Simulation summary

With HSE06, we obtain for a chemically disordered alloy of Bi1.267As0.733Te3 (R-3m) a calculated band-gap bowing of 0.18 eV.
Calculations on a chemically disordered alloy of SnSe0.5Te0.5 (Pnma) with HSE06 yield a calculated band-gap bowing of 0.14 eV.
Calculations on a chemically disordered alloy of Cd0.893Mg0.107SiAs2 (I-42d) with HSE06 yield a calculated band-gap bowing of 0.12 eV.